First-principles data

PBEsol run on Co3WTi4 (110) surface in P4/mmm, tetragonal, 4.3 Å thin film finished: work function = 4.1 eV
PBEsol run on RuAsSe (001) surface in P21/c, monoclinic, 8.5 Å thin film finished: work function = 4.9 eV
r2SCAN run on Mo3Hf2Ge4 (100) surface in P21/c, monoclinic, 12.8 Å thin film finished: work function = 4.5 eV
r2SCAN+SOC run on Pt2YSrP2 (11-20) surface in P-3m1, trigonal, 4.1 Å thin film finished: work function = 3.7 eV
HISS run on In5Pt (100) surface in I4/mcm, tetragonal, 7.0 Å thin film finished: work function = 4.1 eV
SOGGA run on PbAgLa (11-20) surface in P63mc, hexagonal, 9.7 Å thin film finished: work function = 3.4 eV
r2SCAN+SOC run on Nb3V4Sn2 in P-3m1, (11-20) surface, 4.5 Å film finished: work function = 4.2 eV
r2SCAN run on PtCo2, (110)-cut slab, roughly 7 Å in thickness, a {100} face of the cubic parent, outermost cobalt substituted with iron finished: work function = 5.0 eV
r2SCAN+SOC run on Cu4Pd7Ti (10-10) surface in P-3m1, trigonal, 7.4 Å thin film finished: work function = 4.9 eV
PBEsol run on Pt6Rh2Ru (010) surface in C2/m, monoclinic, 5.8 Å thin film finished: work function = 5.5 eV
HSE06 run on InZn3Ca2 (010) surface in Cm, monoclinic, 6.8 Å thin film finished: work function = 3.6 eV
HSE06 run on Pd4Pt5Ru (110) surface in P4/mmm, tetragonal, 7.7 Å thin film finished: work function = 5.4 eV